Simulation summary

monoclinic Tl4ZrSe4 in C2/m | rev-vdW-DF2 | energy of formation: -0.73 eV/atom
triclinic TiHf2NbO8 in P1, neutral vacancy on the Hf sublattice (site 2 of 2), supercell size: 36 atoms | PBEsol+U | density of states within about 0.4 eV of the Fermi level: 0.045 states/eV per atom | spin polarisation near the Fermi level: -27.07 % | net spin moment of the cell: 0.963 μB | largest spin moment on one atom: 0.470 μB
Ga2Al5SiP2Sb6 in Cm, close pair | HSE06 | calculated widest gap near the Fermi level: 0.542 eV | calculated gap between filled and empty levels: 0.542 eV
W4STe7 in P3m1, Sb substituting for Te (site 1 of 7), 1 in 28 | r²SCAN (remark: doubtful: it includes the strain energy of another functional's geometry) | substitution energy: 1.29 eV